Computed values

| compound | system | functional | VBM depth below vacuum [eV] |
|---|---|---|---|
| β-cuprous chloride (10-10) surface | 16.6 Å film | PBEsol | 5.2 |